At the r²SCAN+rVV10 level, monoclinic In2ZnSe2S2 (C2) shows a mean phonon frequency (Zn) of 144 cm-1, a mean phonon frequency (In) of 126 cm-1, a mean phonon frequency (Se) of 151 cm-1 and a mean phonon frequency (S) of 248 cm-1. According to r²SCAN, tetragonal CaFr2H4 (I4/mmm) has a mean phonon frequency (Fr) of 42 cm-1, a mean phonon frequency (Ca) of 163 cm-1 and a mean phonon frequency (H) of 671 cm-1.